Q: What does HSE06 give for a Be dopant on a Ti site (Be(Ti)) in anatase TiO2 (remark: the host's gap is unsure)?
A: The transition level above valence band (+4/+1) is 1.31 eV and the transition level below conduction band (+4/+1) is 2.37 eV.